First-principles data

[PBEsol] ordered Zn0.5Cd0.5Te (P-4m2): highest zone-centre vibration of the computed cell = 169.5 cm⁻¹, energy of mixing from CdTe and ZnTe in the F-43m structure = 10.83 meV/atom